DFT results

rev-vdW-DF2 gives the band of the twist of SiH2 bonded to two Si (mixed with the motion of the slab's own bonds; one mode per cell) at the reacting site before the step SiH2* → Si* + H2(g) (bridging the two atoms of one dimer (Si and Si)) on otherwise uncovered (001) face of silicon in its 2×1 reconstruction (lateral cell size 2.4 nm²) (remark: not checked against measurements) an infrared intensity per cell for polarization perpendicular to the surface of 0.0 km/mol.
r²SCAN+rVV10 predicts that the band of the antisymmetric C-H stretch of CH3 bonded to C (2 modes per cell) at the reacting site before the step Et* + H* → C2H6 (earlier: C2H6 dissociates at a bond to H) on bare Ru(0001) (1.0 nm² cell) (remark: not checked against measurements) has an infrared intensity per cell for polarization perpendicular to the surface of 7.5 km/mol.
GGA-PBEsol gives the band of the O-H stretch of OH bonded to two Al (the higher in wavenumber of 2 such; 3 modes per cell) at the reacting site before the step O-H* + MoCl5 → O-MoCl4* + HCl on hydroxylated α-Al2O3(0001) surface with 15.3 bridging OH groups per nm² (lateral cell size 1.4 nm²) (remark: not checked against measurements) an infrared intensity per cell for polarization perpendicular to the surface of 35 km/mol.
GGA-PBEsol gives the band of the O-H stretch of OH bonded to Si (one mode per cell) at the reacting site after the step O-HfCl3* + H2O → O-HfCl2(OH)* + HCl (earlier: HfCl4 binds at O-H and loses Cl as HCl) on hydroxylated α-cristobalite SiO2(101) (single silanols, 4.9 OH/nm²) (lateral cell size 1.6 nm²) (remark: not checked against measurements; the product may have lower forms) an infrared intensity per cell for polarization perpendicular to the surface of 6.6 km/mol.
GGA-PBEsol predicts that the band of the antisymmetric deformation of CH3 bonded to Si (6 modes per cell) at the reacting site after the step Ge-H* + SiMe3(NMe2) → Ge-SiMe3* + HNMe2 on 2×1-reconstructed (100) face of germanium with one hydrogen atom chemisorbed on every dimer atom (lateral cell size 1.3 nm²) (remark: not checked against measurements; the product may have lower forms) has an infrared intensity per cell for polarization perpendicular to the surface of 6.5 km/mol.
rev-vdW-DF2 gives the band of the symmetric Zn-F stretch of F bonded to two Zn (mixed with the skeletal bend at Zn bonded to two F and two O; 4 modes per cell) on fluorinated wurtzite ZnO(10-10), with 11.9 F per nm² (lateral cell size 1.3 nm²) (remark: not checked against measurements) an infrared intensity per cell for polarization perpendicular to the surface of 150 km/mol.
GGA-PBEsol predicts that the band of the antisymmetric C-H stretch of CH3 bonded to Si (6 modes per cell) at the reacting site after the step O-H* + SiMe3(NMe2) → O-SiMe3* + HNMe2 on hydroxylated m-ZrO2(-111) surface at a bridging OH coverage of 4.5 nm⁻² (lateral cell size 1.3 nm²) (remark: not checked against measurements; the product may have lower forms; rough, from few k-points) has an infrared intensity per cell, sum of the two in-plane polarizations of 16 km/mol.
r²SCAN+rVV10 predicts that the band of the antisymmetric Ga-N stretch of NH bonded to three Ga (mixed with the skeletal bend at NH bonded to three Ga; 2 modes per cell) at the reacting site after the step H2O(g) → OH* + H* (at two bonded surface atoms (bare Ga and bare N)) on clean GaN(10-10) (1.3 nm² cell) (remark: not checked against measurements; the product may have lower forms; less sure, as it couples to atoms that were held) has an infrared intensity per cell for polarization perpendicular to the surface of 0.6 km/mol.